Computed values

Formula & Theory & Remark & Result \\
\hline
Zn diffusion along the Σ5 (210)[001] symmetric tilt grain boundary in fcc Cu & r2SCAN & this method missed its lab check & diffusion activation energy along [1$\bar{2}$0], including any defect formation 0.87 eV \\
volume diffusion of Cl in BCC Mo & r2SCAN & this method missed its lab check & overall diffusion activation energy (migration plus any defect formation) 3.07 eV \\